First-principles data

| crystal | system | theory | remark | result |
|---|---|---|---|---|
| clean C54 TiSi₂(001) surface | surface Si atom (bonded to 2 Si and 4 Ti, and to Si of the adsorbate; 0.1 Å below the adsorbate-free surface's top heavy atom) beside intact adsorbed SiF4, coverage 0.64 per nm² | RPBE ΔSCF on r²SCAN+rVV10 geometries | its lab check passed, but had no case like this; the thin slab distorts; the surface is metastable, as it has a lower form; a bond of the surface opens | binding energy of the Si 2p3/2 photoemission line (zero at the Fermi level, calibrated using one measured line) 99.21 eV; Si 2p3/2 core-level shift with respect to the substrate line 0.13 eV |
| amorphous indium gallium zinc oxide with an atomic ratio of In:Ga:Zn = 1:1:2 | O atom (bonded to 1 In and 3 Zn; 2.58 Å from the defect) at an O vacancy holding one H (charge -1; as H on metal; the missing O was bonded to 1 In and 2 Zn; nearest metals Zn at 1.6 Å, Zn at 1.9 Å, In at 2.0 Å, Zn at 3.0 Å and Zn at 3.1 Å) | r²SCAN | not checked against measurements; a learned potential made the glass; it may ionize in a larger cell; metals trap two of the electrons, and in HSE06 such forms are almost never as stable as charge +1; without the cell's charged background, about 0.2 eV higher per unit of positive charge; with the core hole its sign may differ | initial-state O 1s binding energy relative to the average for oxygen in the defect-free film -0.41 eV; initial-state chemical shift of the O 1s XPS binding energy from the same atom's defect-free value 0.02 eV |
| a-Si₃N₄ with 4.3 NH₂/nm² and 4.3 NH/nm² | reaction Mo(CO)6 → MoC6O6(NH2)* (in which the surface's Si-N bond parts, with what it took from the surface in brackets), 1.16 nm² cell, gas at 10 Pa | transition-state theory on ωB97M-V//r²SCAN+rVV10 | r2SCAN+rVV10 missed its lab check on sticking probabilities; its edge-sharing tetrahedra may be unusually reactive; one patch of a glass that a learned potential made; the slab has a lower form; with estimated vibrations | log10(k/s⁻¹) from the adsorbed state at 250 °C -4.3 |
| gas-phase dissociative ionization e⁻ + benzotriazole → C6H4N3 (SMILES c1ccc2c(c1)[N]N=N2) + H⁺ + 2 e⁻ | - | CCSD(T)//ωB97X-D3(BJ) | - | thermochemical threshold at 0 K 18.02 eV |